{"formula": "CdI2-type platinum(IV) selenide", "case": "sheet, 1 monolayer", "xc": "PBE+D3(BJ)", "average nearest-neighbor distance ⟨dNN⟩ [Å]": 2.517, "z_max − z_min of the atomic positions [Å]": 2.650, "unit cell dimension a [Å]": 3.706}
{"formula": "scandium indium gallium nitride ScInGaN3", "sg": "P3m1", "case": "Zn on the Ga site, 1 out of 4", "xc": "DFT (PBEsol)", "remark": "doubtful", "cell spin magnetic moment [Bohr magnetons]": 0.232, "max. atomic spin moment ms [Bohr magnetons]": 0.041}
{"formula": "lanthanum yttrium chloride LaYCl6", "sg": "P-6", "xc": "r2SCAN meta-GGA", "remark": "doubtful", "orientationally averaged effective hole mass (harmonic average) [m0]": 1.808}
{"formula": "GdFe2Ge2", "sg": "I4/mmm", "experimental value": "a = 3.986 Å (ThCr2Si2 type, powder, X-ray diffraction)", "xc": "DFT (PBEsol)", "unit cell dimension a [Å]": 3.985, "c [Å]": 9.860, "mass per unit volume [g cm⁻³]": 8.786, "average nearest-neighbor distance ⟨dNN⟩ [Å]": 2.466, "min. internuclear distance [Å]": 2.307}
{"formula": "Nb2GeS", "sg": "Imm2", "case": "(0 1 0) facet, 5.2 Å slab", "xc": "optB86b-vdW", "work function Φ [eV]": 4.4}
{"formula": "cobalt metal", "case": "(111) film, ~14 Å thick", "xc": "DFT (PBE)", "work function Φ [eV]": 5.0}
{"formula": "NaLiCl2", "sg": "R-3m", "case": "(11-20) surface, 9.4 Å film", "xc": "HSE06@PBE", "computed Eg (direct) [eV]": 5.919}
{"formula": "Y2BNBr2", "case": "O on the N site in a sheet, 1 out of 4", "xc": "PW91", "work function Φ [eV]": 4.5}
{"formula": "Bi2InSbTe6", "sg": "Cm", "case": "sheet, 1 monolayer", "xc": "PET-OMAD-S+D3(BJ) (machine-learned potential)", "energy of cleavage [J/m^2]": 0.7}
{"formula": "Pd6BiSb3Se4", "sg": "Cm", "xc": "r2SCAN meta-GGA", "remark": "doubtful: it includes the strain energy of another functional's geometry", "excess enthalpy over a mechanical mixture of C2/m Pd3Bi2Se2 and C2/m Pd3Sb2Se2 [meV atom⁻¹]": -9.925}
{"formula": "ordered Mg0.5Cd0.5Te", "sg": "I-42d", "xc": "PET-OMat-S (machine-learned potential)", "heat of formation [eV/atom]": -0.7}
{"formula": "LiFeAs", "sg": "P4/nmm", "case": "(100) surface, 3.8 Å film", "xc": "DFT (PBE)", "work function Φ [eV]": 4.2}
{"formula": "Mg6SiSnGe", "sg": "Imm2", "case": "(1 0 0) facet, 9.2 Å slab", "xc": "HSE06 hybrid DFT", "CBM depth below vacuum [eV]": 3.1}
{"formula": "A-type lutetium(III) oxide", "sg": "P-3m1", "case": "(0001) facet, 17.2 Å slab", "xc": "WC", "remark": "doubtful: it includes the strain energy of another functional's geometry", "surface energy γ [J/m^2]": 1.0}
{"formula": "MgHgO2", "sg": "P3m1", "xc": "DFT (PBEsol)", "unit cell dimension a [Å]": 3.373, "c [Å]": 5.844, "mass per unit volume [g cm⁻³]": 7.407, "average nearest-neighbor distance ⟨dNN⟩ [Å]": 2.029, "min. internuclear distance [Å]": 1.941}
{"formula": "hafnium zirconium titanium silicide HfZr2TiSi4", "sg": "Pm", "case": "Mn on the Zr site (site 1 of 2), 1 out of 8", "xc": "r2SCAN meta-GGA", "density of states within about 0.4 eV of the Fermi energy [states/eV per atom]": 0.343, "DOS spin polarization near EF [%]": 8.15, "cell spin magnetic moment [Bohr magnetons]": 3.279, "max. atomic spin moment ms [Bohr magnetons]": 3.469}
{"formula": "Pb5Se3Te2", "sg": "C2/m", "case": "(110) surface, 8.3 Å film", "xc": "rSCAN", "remark": "doubtful: it includes the strain energy of another functional's geometry", "surface energy γ [J/m^2]": 0.4}
{"formula": "BiSbTe3", "sg": "C2/m", "xc": "RPBE+D3", "remark": "doubtful: the gap is so narrow that the bands may be crossed or inverted", "computed energy gap [eV]": 0.1}
{"formula": "bcc wolfram", "case": "(1 1 1) facet, 3.6 Å slab", "xc": "DFT (PBE)", "density of states within about 0.2 eV of the Fermi energy [states/eV per atom]": 1.680}
{"formula": "tungsten chromium silicide WCrSi4", "sg": "C2/m", "case": "neutral O at an interstitial site, calculated in a cell of 36 atoms", "xc": "r2SCAN meta-GGA", "density of states within about 0.4 eV of the Fermi energy [states/eV per atom]": 0.175}
{"formula": "In4GaSb4P", "sg": "Imm2", "xc": "PBE+D3(BJ)", "remark": "doubtful: it includes the strain energy of another functional's geometry", "excess enthalpy over a mechanical mixture of Imm2 In4GaP5 and Imm2 In4GaSb5 [meV atom⁻¹]": 35.37}
{"formula": "α-platinum(IV) oxide", "sg": "P-3m1", "case": "sheet, number of layers: 4", "xc": "DFT (PBEsol)", "effective mass of electrons [m0]": 0.91}
{"formula": "hafnium tantalum silicide HfTaSi2", "sg": "P4/mmm", "case": "neutral Si vacancy (next to 4 Hf and 2 Ta), calculated in a cell of 32 atoms", "xc": "DFT (PBEsol)", "density of states within about 0.4 eV of the Fermi energy [states/eV per atom]": 0.472}
{"formula": "D022 titanium trialuminide", "xc": "RPBE", "density of states within about 0.2 eV of the Fermi energy [states/eV per atom]": 0.428, "mean Fermi velocity ⟨vF⟩ [10⁵ m/s]": 4.663}
{"formula": "HfZrSe2Te2", "sg": "P2/m", "case": "sheet, number of layers: 2", "xc": "PBE+D3(BJ)", "work function Φ [eV]": 4.9}
{"formula": "ordered TaS0.5Se1.5", "sg": "P3m1", "case": "I on the Se site (site 3 of 3), 1 out of 12", "xc": "r2SCAN+D3(BJ)", "unit cell dimension a [Å]": 3.431, "c [Å]": 12.80, "average nearest-neighbor distance at the 3-coordinate dopant site [Å]": 2.859, "volume change per atom [%]": 2.434}
{"formula": "LiIrGa2 intermetallic", "sg": "I4/mmm", "case": "neutral Ir antisite on the Li site, (001) biaxial strain ε = +1.5%, 32-atom cell, relative to the pure elements", "xc": "SCAN", "remark": "doubtful: it includes the strain energy of another functional's geometry", "energy of formation [eV]": 0.9}
{"formula": "niobium(IV) selenide", "sg": "P63/mmc", "case": "sheet, number of layers: 2", "xc": "DFT (PBEsol)", "density of states within about 0.2 eV of the Fermi energy [states/eV per atom]": 0.886}
{"formula": "normal spinel magnesium aluminum oxide", "case": "neutral Mg vacancy, calculated in a cell of 28 atoms", "xc": "DFT (PBE)", "average outward relaxation of the first-neighbor shell around the defect [Å]": 0.111, "greatest distance moved by any host atom [Å]": 0.120}
{"formula": "hexagonal Ni3Sn", "case": "(0001) facet, 10.5 Å slab", "xc": "DFT (PBEsol)", "remark": "doubtful", "density of states within about 0.2 eV of the Fermi energy [states/eV per atom]": 0.849}
{"formula": "TiCoNiAl intermetallic", "sg": "P4mm", "case": "(1 1 0) facet, 6.2 Å slab", "xc": "DFT (PBEsol)", "density of states within about 0.2 eV of the Fermi energy [states/eV per atom]": 0.706}
{"formula": "Te4Se5", "sg": "P1", "case": "I on the Te site (site 4 of 4), with 6.25% iodine", "xc": "DFT (PBEsol)", "unit cell dimension a [Å]": 6.895, "unit-cell parameter b [Å]": 6.915, "c [Å]": 6.968, "average nearest-neighbor distance at the 2-coordinate dopant site [Å]": 2.914, "volume change per atom [%]": 1.212}